Computed values

Calculations on InSb3Se2Te4 (Cm, monoclinic) (constrained to the BiSb3Se2Te4 lattice) with DFT-PBEsol yield an avg. NN distance rNN of 2.902 Å and an average distance from the In site to its 6 nearest neighbors of 2.994 Å.
Calculations on TiSiC2 (P6_3mc, hexagonal) (biaxially strained by -0.8% in the (11-20) plane) with DFT-PBE (remark: doubtful) yield an electron effective mass of 0.68 m_e.